Computed values

Q: What does rSCAN give for anatase-type tin(IV) oxide (remark: doubtful: it includes the strain energy of another functional's geometry)?
A: The energy relative to the rutile phase is 87.14 meV per atom.

Task: estimate the r²SCAN+D4 result for silicon(IV) oxide (SiO2) (No. 141) (remark: doubtful: it includes the strain energy of another functional's geometry).
Answer: energy relative to the rutile phase 80.55 meV per atom